Measurements on unstrained SiO2 (α-tridymite, triclinic (pseudo-orthorhombic), P1) find a density of 2.281 g/cm³. Within HSE, silica (P1) (+1% axial strain in the [100] direction) is found to have a lattice parameter a of 4.974 Å, a cell parameter along the b axis of 7.080 Å, a c-axis length of 7.081 Å, a ρ_calc of 1.930 g/cm^3, an avg. NN distance rNN of 1.612 Å and a min. Si–1NN distance of 1.600 Å.